Calculated properties

compound & space group & system & theory & mean outward relaxation of the nearest neighbours around the defect [Å] & largest host-atom relaxation distance [Å] \\
\hline
PtCu3 & Pm-3m & neutral Cu vacancy, 32-atom cell & r²SCAN & -0.022 & 0.034 \\